DFT results

## HT-clinoenstatite MgSiO<sub>3</sub>
GGA-PBE results
avg. NN distance at the Si site (4 neighbors): 1.665 Å

## In<sub>2</sub>Si<sub>2</sub>O<sub>7</sub> [#12]
GGA-PBEsol results
avg. NN distance at the Si site (4 neighbors): 1.637 Å

## ordered Si<sub>0.5</sub>Ge<sub>0.5</sub> [#6]
GGA-PBEsol results
avg. NN distance at the Si site (4 neighbors): 2.390 Å